When InAlNSb (P3m1) is calculated with DFT (PBEsol), the energy of formation is -0.16 eV/atom.

We ran MS-PBEl on Sr2AgAuO4 (strontium silver gold oxide) (C2/m) and found that its energy of formation is -1.49 eV/atom.

When CsPH (C2/m) is calculated with SCAN (remark: doubtful: it includes the strain energy of another functional's geometry), the energy of formation is -0.42 eV/atom.

When Ca2AlO4 (calcium aluminum oxide) (I4/mmm) is calculated with r²SCAN+D4 (remark: doubtful: it includes the strain energy of another functional's geometry), the energy of formation is -3.04 eV/atom.

We ran DFT (PBEsol) on Na5CuO2Te (P4/mmm) and found that its energy of formation is -1.08 eV/atom.

We ran DFT (PBEsol) on Li3RhO4 (lithium rhodium oxide) (I4/mmm) and found that its energy of formation is -1.16 eV/atom.

When Na4CdZnSn2 intermetallic (C2/m) is calculated with DFT (PBEsol), the energy of formation is -0.16 eV/atom.

We ran RPA@r²SCAN on V4N3 (I4/mmm) and found that its energy of formation is -1.03 eV/atom.